Simulation summary

With LDA, we obtain for the (110) surface of cubic PdAgLi2 (Fm-3m) (8.4 Å thin film) an E_surf of 0.99 J/m^2.